First-principles data

With HSE06 hybrid DFT, we obtain for NbTa₂SiC₄ (P3m1, No. 156) a mean atomic volume of 13 A^3/atom.
When Nb2N (phase not stated) is measured, the density is 8.08 g/cm³. With r2SCAN meta-GGA, we obtain for diniobium nitride (P4₂/mnm, No. 136) a density of 8.080 g/cm^3, an average nearest-neighbor distance ⟨dNN⟩ of 2.098 Å, a cell parameter a of 5.156 Å, a c-axis length of 3.089 Å and an average Nb-site bond length (3 nearest neighbors) of 2.157 Å.
Calculations on SnInZnN₃ (Cc, No. 9) with PET-OMAD-S (machine-learned potential) yield a modulus of rigidity (Hill average) of 58.56 GPa, a VRH-averaged elastic modulus E of 153.6 GPa, a Poisson's ratio νH in the Hill approximation of 0.312, a longitudinal wave velocity of the polycrystalline aggregate of 5.657 km/s, a shear sound speed (polycrystalline) of 2.959 km/s and an elastic Debye temperature θD of 407.9 K.
Calculations on Al₂Co₄MoTa (P4/mmm, No. 123) with DFT (PBEsol) yield a density of 9.392 g/cm^3, an average nearest-neighbor distance ⟨dNN⟩ of 2.528 Å, a cell parameter a of 4.130 Å, a c-axis length of 5.873 Å and an average Mo-site bond length (8 nearest neighbors) of 2.523 Å.
Calculations on Au₃TeSe₃Br (R3m, No. 160) with HSE06 hybrid DFT yield a computed electronic band gap of 1.4 eV.
Calculations on chromium monoxide (P4₂/mmc, No. 131) (-1.6% biaxial strain in the (001) plane) with DFT (PBEsol) yield a (001) out-of-plane strain of 1.292 %.
With r2SCAN meta-GGA, we obtain for Au₂Co₅FeN₂ (I4/mmm, No. 139) a magnetic moment of 1.1 Bohr magnetons per atom.
With r2SCAN meta-GGA, we obtain for ZnBeSeTe (Pmm2, No. 25) (-3% biaxial strain in the (010) plane, other dimensions held) an average nearest-neighbor distance ⟨dNN⟩ of 2.334 Å, a shortest Te nearest-neighbour distance of 2.404 Å and a maximum first-shell bond length around tellurium of 2.543 Å.
Calculations on ZnCd₃Mg₂O₆ (P2/m, No. 10) (-1.5% uniaxial strain along [010], other dimensions held) with r2SCAN meta-GGA (remark: doubtful: the cell may not be fully relaxed) yield a shortest O nearest-neighbour distance of 1.914 Å and a maximum first-shell bond length around oxygen of 2.533 Å.
With DFT (PBEsol), we obtain for ordered GaP₀.₂As₀.₆Sb₀.₂ (Imm2, No. 44) a shear sound speed (polycrystalline) of 2.824 km/s and an elastic Debye temperature θD of 327.0 K.
With DFT (PBEsol), we obtain for In2Ga2BAs5 (R3m) a ΔHf of 0.0 eV/atom.
Calculations on CuPtCo₄ (Pmm2, No. 25) with optB88-vdW yield a magnetic moment of 1.1 Bohr magnetons per atom.
Calculations on Co₈Ir (I4/mmm, No. 139) (at 8 GPa) with DFT (PBEsol) yield a volumetric strain of -2.919 %.
Calculations on Sc₂La₄O (I4/mmm, No. 139) with mBEEF yield a mean atomic volume of 31 A^3/atom.
With PBEsol+DMFT, we obtain for ordered Ta₀.₅Nb₀.₅W₀.₅Mo₀.₅ (F-43m, No. 216) a computed electronic band gap of 0.0 eV.
Calculations on Zn₃La₂Si (Fmmm, No. 69) with PET-OMAD-S (machine-learned potential) (remark: doubtful: it relaxed to a cell whose proportions differ from the given one's by over 8%) yield a ΔHf of -0.5 eV/atom.
With r2SCAN meta-GGA, we obtain for CoAlSe₃ (Cmc2₁, No. 36) (on the lattice of FeCoSe3) an electronic DOS in a window of about ±0.2 eV centered on the Fermi energy of 0.277 states/eV per atom.
With r2SCAN meta-GGA, we obtain for Rh₄HfLa₂Ge₃ (P-4m2, No. 115) (-1% biaxial strain in the (100) plane) an electronic DOS in a window of about ±0.2 eV centered on the Fermi energy of 0.482 states/eV per atom, a strain-induced change in total energy of 2.463 meV per atom and a mean in-plane stress σ∥ (positive = tensile) of -1.937 GPa.
With PET-OMAD-S (machine-learned potential), we obtain for Ga₅Ba₅Si (P-6m2, No. 187) a mean atomic volume of 29 A^3/atom.
With MACE-MPA-0 (machine-learned potential), we obtain for TiIr2Al (Fm-3m) a mean atomic volume of 14 A^3/atom.
With HSE06 hybrid DFT, we obtain for Rb₂SCl₄Br₂ (I4/mmm, No. 139) a computed lowest direct band-gap energy E_dir of 2.920 eV, a hole effective mass (harmonic mean over directions) of 1.496 mₑ, a modulus of rigidity (Hill average) of 6.41 GPa, a VRH-averaged elastic modulus E of 16.14 GPa, a C11 of 20.31 GPa and a C12 of 5.02 GPa.
Calculations on Y₂Ti₆N (P-3m1, No. 164) with DFT-LDA (remark: doubtful: the average over energy may be far from the value at the Fermi level itself, and can even change the other way) yield an electronic DOS in a window of about ±0.2 eV centered on the Fermi energy of 1.244 states/eV per atom.
Calculations on C₆H₁₃ClN₂ (Cmc2₁, No. 36) (at 3 GPa) with DD-RSH-CAM yield a computed electronic band gap of 8.4 eV.
Calculations on GaCu₂Mn (F-43m, No. 216) with r2SCAN-L yield a ΔHf of -0.1 eV/atom.